{"compound": "InGaZnO4 (amorphous, quench rate = 3 K/ps)", "system": "Zn atom (bonded to 5 O at 1.97 to 2.42 Å), undefected host, quenched structure no. 3", "method": "HSE06 on r2SCAN geometries", "remark": "such values missed their lab check; a learned potential made the glass", "QCC C_Q for Zn-67 [MHz]": 21.0}